Task: estimate the r2SCAN result for a Ga-for-Al substitution in intermetallic Ti3Co4Al (P4/mmm) (1 in 4).
Answer: density of states within about 0.4 eV of the Fermi level 0.397 states/eV per atom, spin polarisation near the Fermi level 81.66 %, net spin moment of the cell 11.79 μB and largest spin moment on one atom 1.201 μB